formula & case & method & result \\
\hline
third intermediate in the aqueous oxidation of the Ga-P bond of Ga(OH)2(H2O)-PH2 (a cluster model of GaP) by Cl2 & 3 further explicit waters, etchant at 1 mol/L, multistep oxidation; at this point: with the bond whole and a new group other than water on the metal after the oxidant has split & ωB97M-V/SMD//B3LYP-D4 & Ga-P Wiberg bond order (bond to the leaving group) 0.56; net atomic charge of the gallium centre from intrinsic atomic orbitals 1.09 e; intrinsic atomic orbital (IAO) charge of the departing phosphorus 0.50 e; Ga–Cl Wiberg index for the newly created bond 0.52 \\
intermediate in the aqueous cleavage of the Ga-P bond of Ga(OH)2(H2O)-PH2 (a cluster model of GaP) by acid hydrolysis with H3O⁺ & no further explicit waters, etchant at 1 mol/L, hydrolysis; at this point: with the bond whole and no new group other than water on the metal & ωB97M-V/SMD//B3LYP-D4 & Ga-P Wiberg bond order (bond to the leaving group) 0.69; net atomic charge of the gallium centre from intrinsic atomic orbitals 1.26 e; intrinsic atomic orbital (IAO) charge of the departing phosphorus 0.32 e \\